DFT results

MACE-MPA-0 (machine-learned potential) predicts that CsNa2Bi (Fm-3m) (on the lattice of CsNa2Sb) has a bulk modulus of 18 GPa.
rev-vdW-DF2 gives AuAlSe₂ (R3̄m) a lowest optical phonon at the zone centre (negative if imaginary) of 55.05 cm⁻¹.
DFT-PBEsol gives TiAlMo12 (P2/m) (at 3 GPa) a volume of 15.1 Å³/atom.
DSH gives C₇H₈N₄O (P2₁) a theoretical smallest direct gap of 6.580 eV.
DFT-HSE06 gives Cr4GeC2As (P-6m2) (remark: doubtful) a volume of 12.5 Å³/atom.
DFT-HSE06 gives NaLiCoS₂ (Cm) an elastic Debye temperature of 376.9 K.
optB88-vdW predicts that MgLa₂Te₄ (R3̄m) has a mean electron mass of 0.64 m_e.
r2SCAN+rVV10 gives V₆WSi (Pm3̄) an energy of formation of -0.24 eV/atom.
DFT-PBEsol gives NiAg (Pmma) a lowest optical phonon at the zone centre (negative if imaginary) of 82.33 cm⁻¹.
DFT-PBEsol predicts that Nb₅W₄Ta (P4/mmm) has a bulk modulus of 235 GPa.
HSE06+D3(BJ) gives TaI3Br (C2/m) (remark: without LO-TO splitting) a top optical phonon of 249 cm-1.
DFT-r2SCAN predicts that Sc₂Bi₄O₉ (C2/m) has a density of 7.320 g/cm³, a mean distance to the nearest neighbour of 2.143 Å, a lattice constant a of 20.04 Å, a lattice constant b of 3.408 Å, a lattice constant c of 7.332 Å and a β of the conventional cell of 104.2 °.
GW (G0W0@PBEsol) predicts that C₈H₂Cl₄O₄ (C2/m) (external pressure of 1.5 GPa) has a theoretical band gap of 5.56 eV.
SOGGA11 gives Zr₃Nb₃Ir₂ (Pmm2) a theoretical band gap of 0.00 eV.
revTPSS gives zirconium tritelluride (Cmcm) (external pressure of 4.5 GPa) a density of states within about 0.2 eV of the Fermi level of 0.284 states/eV per atom.
DFT-r2SCAN predicts that FeCo₂Pt₅ (Imma) has an energy of formation of -0.21 eV/atom.
OFR2 predicts that TiCoPtZn (I4̄m2) has a net moment of 0.00 μB/atom.
PBEsol+D3 gives La₂BiAs (P4/mmm) a volume of 31.3 Å³/atom.
PBEsol+DMFT gives SrPbV2O8 (P-3) a largest lasting moment of a d shell in the paramagnet of 0.000 μB and a largest instantaneous moment of a d shell of 1.478 μB.
DFT (LDA) gives KVN₂ (Fd3̄m) a Poisson's ratio (Hill average) of 0.387, a longitudinal speed of sound in a polycrystal of 7.341 km/s, a transverse speed of sound in a polycrystal of 3.153 km/s and an elastic Debye temperature of 413.5 K.
BEEF-vdW predicts that Pt3PdS8 (R-3m) has a mean electron mass of 0.44 m_e.
HISS predicts that Ni2AgCu5 (Pmm2) (-3% uniaxial strain along [100], other dimensions held) has a theoretical band gap of 0.00 eV.
SevenNet-0 (machine-learned potential) predicts that Pd₄NiCuSn₂ (Pmmm) has a volume of 15.6 Å³/atom.
SevenNet-l3i5 (machine-learned potential) predicts that Tl₄WO₅ (I4) (remark: doubtful) has a lowest optical phonon at the zone centre (negative if imaginary) of 35.27 cm⁻¹.
PET-MAD-S 1.6+D3(BJ) (machine-learned potential) predicts that Ge₃Si₃N₈ (R3) (-1.5% isotropic strain within the (0001) plane) has a volume of 10.0 Å³/atom.
DFT-r2SCAN predicts that RbTaBr₆ (R3̄m) (remark: doubtful: two programs disagree under PBEsol) has a mean electron mass of 1.54 m_e.
DFT-PBEsol predicts that ScAuAl (P6̄2c) (+0.8% isotropic strain within the (101̄0) plane) (remark: doubtful: the k-mesh, or the interpolation on it, may be too coarse) has an energy relative to the unstrained cell of 1.259 meV/atom.
HISS predicts that MnCoP₂ (P4/mmm) (external pressure of 6 GPa) has a density of states within about 0.4 eV of the Fermi level of 0.352 states/eV per atom.
DFT (LDA) predicts that Co2NiCu3Sn2 (Pm) (+1% uniaxial strain along [001]) has a density of states within about 0.2 eV of the Fermi level of 0.812 states/eV per atom, a spin polarisation near the Fermi level of -36.00 % and a largest spin moment on one atom of 0.875 μB.
DFT-r2SCAN gives CrPt₄Zn (P4/mmm) (remark: not the ground state) a density of states within about 0.2 eV of the Fermi level of 0.523 states/eV per atom, a spin polarisation near the Fermi level of 31.96 % and a largest spin moment on one atom of 2.495 μB.
DFT (LDA) predicts that Mn₂Ir₄GaAl (P4/mmm) has a volume of 13.2 Å³/atom.
DFT-HSE06 predicts that Cs2TlBr3 (Immm) has an energy of formation of -1.63 eV/atom.